Si(100)-(2×1), with one H on each dimer atom, then modified (H replaced by Cl: 1.7 per nm²), recoil ejection of SiCl from the surface, kick along the outward normal to the group SiCl as a whole, which has 3 Si-Si bonds to the surface and whose Si lies 1.95 Å below the highest atom, 1.18 nm² cell at 0 K
functional: r2SCAN
remark: Bader's method divides the host's own bonds unreliably
pre-kick Bader charge of the kicked Si: 0.62 e
mean Bader charge on the bonded Si neighbors before the kick: 0.25 e